Calculated properties

At the HSE06+D3 level, Ga3 In5 S1 Se7 [P3m1, trigonal] (at a pressure of 1.5 GPa) shows a cell length a of 3.859 Å, a c of 32.54 Å, a mass density of 5.413 g/cm^3, an average distance from each atom to its closest neighbor of 2.542 Å, a smallest first-neighbour distance of indium of 2.595 Å and a distance from indium to the furthest atom in its first coordination sphere of 2.761 Å.
At the DFT (r2SCAN) level, Ca1 Pt1 Ru1 Si2 [I-4m2, tetragonal] shows a cell length a of 4.100 Å, a c of 10.05 Å, a mass density of 7.718 g/cm^3 and an average distance from each atom to its closest neighbor of 2.555 Å.
According to rev-vdW-DF2, Pb3 S4 Sn1 [Pmm2, orthorhombic] ([010] axis strained uniaxially by -2.4%) has a cell length a of 4.085 Å, a b-axis length of 8.502 Å, a c of 5.966 Å, a mass density of 6.961 g/cm^3, an average distance from each atom to its closest neighbor of 2.876 Å and a smallest first-neighbour distance of tin of 2.734 Å.
According to DFT (PBEsol), Br2 Cl4 K2 Mn1 [I4/mmm, tetragonal] has a cell length a of 6.914 Å, a c of 9.811 Å, a mass density of 3.079 g/cm^3, an average distance from each atom to its closest neighbor of 2.560 Å, a smallest first-neighbour distance of bromine of 2.435 Å and a distance from bromine to the furthest atom in its first coordination sphere of 2.435 Å.
At the DFT (r2SCAN) level, Pd1 Pt7 [Fm-3m, cubic] (at a pressure of 3 GPa) shows a cell length a of 7.846 Å, a mass density of 20.24 g/cm^3, an average distance from each atom to its closest neighbor of 2.774 Å, a smallest first-neighbour distance of palladium of 2.774 Å, a distance from palladium to the furthest atom in its first coordination sphere of 2.774 Å and a volume change of -1.109 %.
At the DFT (r2SCAN) level, Pb3 S2 Te1 [P-3m1, trigonal] shows a cell length a of 4.357 Å, a c of 21.32 Å, a mass density of 7.708 g/cm^3 and an average distance from each atom to its closest neighbor of 3.062 Å.
According to r2SCAN+D3(BJ), C12H12N2Te2 [P-1, triclinic] (at a pressure of 2 GPa) has a cell length a of 6.461 Å, a b-axis length of 7.133 Å, a c of 7.395 Å, a mass density of 2.605 g/cm^3, an average distance from each atom to its closest neighbor of 1.215 Å and a smallest first-neighbour distance of nitrogen of 1.333 Å.
At the DFT (r2SCAN) level, O6 Pd1 Ta2 [P42/mnm, tetragonal] shows a cell length a of 4.812 Å, a c of 9.329 Å, a mass density of 8.676 g/cm^3 and an average distance from each atom to its closest neighbor of 2.002 Å.
According to DFT (r2SCAN), O12 Se4 Te1 Ti1 [P-1, triclinic] has a cell length a of 4.817 Å, a b-axis length of 6.952 Å, a c of 8.622 Å, a mass density of 4.183 g/cm^3 and an average distance from each atom to its closest neighbor of 1.747 Å.
At the DFT (r2SCAN) level, Cu3 Nb1 [Fm-3m, cubic] shows a cell length a of 5.946 Å, a mass density of 8.957 g/cm^3 and an average distance from each atom to its closest neighbor of 2.575 Å.
At the DFT (r2SCAN) level, PbGe2SSe2 [Imm2] (at 4 GPa) shows a cell length a of 3.912 Å, a b-axis length of 5.659 Å, a c of 12.38 Å, a mass density of 6.575 g/cm^3, an average distance from each atom to its closest neighbor of 2.663 Å and a smallest first-neighbour distance of sulfur of 2.755 Å.
According to DFT (r2SCAN), C2 Pd2 Pt1 [C2, monoclinic] ((010) biaxial strain, ε = -1.5%) has a cell length a of 9.768 Å, a b-axis length of 5.781 Å, a c of 5.109 Å, a mass density of 11.54 g/cm^3, an average distance from each atom to its closest neighbor of 2.034 Å and a smallest first-neighbour distance of palladium of 2.028 Å.
According to HSE06+D3, C3H9ClSn [P21/m, monoclinic] (at a pressure of 1 GPa) has a cell length a of 6.038 Å, a b-axis length of 7.633 Å, a c of 6.644 Å, a mass density of 2.161 g/cm^3, an average distance from each atom to its closest neighbor of 1.256 Å and a smallest first-neighbour distance of hydrogen of 1.087 Å.
According to DFT (r2SCAN), Hf2 La2 O5 Se2 [I4/mmm, tetragonal] ((001) biaxial strain, ε = +1.5%) has a cell length a of 4.111 Å, a c of 24.36 Å, a mass density of 7.039 g/cm^3, an average distance from each atom to its closest neighbor of 2.315 Å, a smallest first-neighbour distance of hafnium of 1.923 Å and a distance from hafnium to the furthest atom in its first coordination sphere of 2.107 Å.
At the DFT (r2SCAN) level, CuS2O7 [P-1] (at 9 GPa) shows a cell length a of 4.538 Å, a b-axis length of 6.427 Å, a c of 8.075 Å, a mass density of 3.527 g/cm^3, an average distance from each atom to its closest neighbor of 1.496 Å and a smallest first-neighbour distance of oxygen of 1.416 Å.
At the DFT (r2SCAN) level, Ag1 Cu1 In8 Ni2 [P422, tetragonal] shows a cell length a of 6.644 Å, a c of 5.334 Å, a mass density of 8.513 g/cm^3 and an average distance from each atom to its closest neighbor of 2.697 Å.